DFT results

HSE06 predicts that the NbAu4 (110) surface (space group I4/m) (slab thickness = 4.5 Å) has a theoretical band gap of 0.0 eV.

HSEsol gives KNa3Ag2SbBi (space group Pm) (remark: doubtful: it includes the strain energy of another functional's geometry) an energy of mixing from Na4Ag2SbBi and K4Ag2SbBi in the Amm2 structure of 18.28 meV/atom.

r²SCAN+rVV10 predicts that the (101) surface of Y4AgZn (space group P4/mmm) (10.2 Å film) (remark: doubtful: it includes the strain energy of another functional's geometry) has a surface energy of 1.5 J/m².

r2SCAN gives a neutral O interstitial in AgHg2InS4 (space group I-42m) (32-atom cell) a largest shift of a host atom of 0.600 Å.

PET-OMAD-S (machine-learned potential) gives the (100) surface of Y5Bi4Se (space group I4/m) (4.8 Å film) a surface energy of 0.8 J/m².

PBEsol predicts that neutral interstitial carbon (C_i) in Nb5WC3 (space group P3m1) (simulation box of 36 atoms) has a density of states within about 0.4 eV of the Fermi level of 0.372 states/eV per atom.

HISS predicts that the (110) surface of Pt2Ni8Ga (space group C2/m) (6.9 Å film) has a density of states within about 0.2 eV of the Fermi level of 0.206 states/eV per atom, a spin polarisation near the Fermi level of -7.64 % and a largest spin moment on one atom of 1.000 μB.

HSE06 gives NaLiMnI3Br (space group P1) a hole mass (harmonic mean over directions) of 1.224 m_e, a shear modulus (Hill average) of 2.64 GPa, a Young's modulus (Hill average) of 7.06 GPa, a largest spin moment on one atom of 4.568 μB, an energy of mixing from NaLiMnI4 and NaLiMnBr4 in the I-4 structure of 1.001 meV/atom and a Poisson's ratio (Hill average) of 0.336.